| compound | symmetry | case | functional | result |
|---|---|---|---|---|
| GaHg2CuS4 | I-4, #82 | lithium dopant on a mercury site (Li_{Hg}), multiplicity 2, Wyckoff letter c, fractional position 0, 0.5, 0.25 | r2SCAN with HSE06 band edges | transition level above valence band (0/-1) 0.02 eV; transition level below conduction band (0/-1) 0.95 eV |
| MgB7 (110) surface | Imma, #74 | top layer 2 B, then B, from the bulk band edges | DFT-HSE06 | electron affinity 3.76 eV |
| γ-TeO2 | - | iron dopant on a tellurium site (Fe_{Te}) | DFT-HSE06 | transition level above valence band (+1/0) 0.34 eV; transition level below conduction band (+1/0) 3.91 eV; transition level above valence band (0/-1) 0.57 eV; transition level below conduction band (0/-1) 3.67 eV; transition level above valence band (-1/-2) 2.77 eV; transition level below conduction band (-1/-2) 1.48 eV |
| YNiC2 | Amm2 | (100) surface, ending in NiC2 over Y | DFT-r2SCAN | work function 5.32 eV |